Simulation summary

compound, symmetry, theory, remark, formation energy [eV per atom]
orthorhombic AuTiHfN, #63, rev-vdW-DF2, doubtful: it includes the strain energy of another functional's geometry, -1.3
La4Se7S, P1, HSE06 hybrid DFT, -, -2.0
tetragonal Cu₈Se, #139, PET-MAD-S 1.6 (machine-learned potential), -, 0.1
orthorhombic MoSSe, #58, r2SCAN+rVV10, doubtful: it includes the strain energy of another functional's geometry, -0.9
monoclinic ZnCd₂NAs, #11, WC, doubtful: it includes the strain energy of another functional's geometry, 0.2
D019 Ir₃Mo, -, GGA-PBEsol, -, -0.3
orthorhombic CrAsTe, #29, SCAN+rVV10, doubtful: it includes the strain energy of another functional's geometry, -0.3
monoclinic SrGe₂Br₆, #12, PET-MAD-S 1.6 (machine-learned potential), doubtful: it includes the strain energy of another functional's geometry, -1.3
trigonal InAg₂ScO₄, #164, BLYP, doubtful: it includes the strain energy of another functional's geometry, -1.8
orthorhombic Al₃Fe₅, #65, PET-OMat-S (machine-learned potential), -, -0.2
rhombohedral Na₂RbAsCl₆, #148, LAK, doubtful: it includes the strain energy of another functional's geometry, -1.6
orthorhombic Bi₂Ti, #70, r2SCAN meta-GGA, -, -0.2
rhombohedral Co₆Ru, #166, PET-OMat-S (machine-learned potential), -, 0.1
monoclinic Ge₂SnSiC₆, #8, r2SCAN meta-GGA, -, 0.8
orthorhombic Sc₈Si₄CN, #65, MACE-MPA-0 (machine-learned potential), -, -0.9
trigonal HfSrB₂C₂, #164, GGA-PBEsol, -, -0.2